Simulation summary

r2SCAN predicts that an O atom (bonded to 3 In and 1 Zn; 3.67 Å from the defect) at interstitial H (charge -1; as H on metal; nearest metals Zn at 1.7 Å, In at 1.9 Å, Zn at 2.9 Å, In at 2.9 Å and In at 3.4 Å) in a-InGaZnO4 at a low density of 5.53 g/cm³ (remark: not checked against measurements; a learned potential made the glass; usually not the lowest form at this charge; without the cell's charged background, about 0.2 eV higher per unit of positive charge; with the core hole its sign may differ) has an O 1s XPS binding energy shift (initial-state approximation) referenced to the mean of all O sites in the defect-free film of -0.02 eV and an initial-state ΔBE(O 1s) vs. the same atom without the defect of -0.27 eV.